Simulation summary

r2SCAN gives Sr₄Ge₅Si₂ (P2/m) a ⟨ε_2^inter⟩ (800–2500 nm) of 28.

r2SCAN predicts that GaZn₆Mg₁₂ (R3̄) has an Im ε_inter at ħω = 3 eV of 4.8 and an Im ε_inter at ħω = 5 eV of 0.96.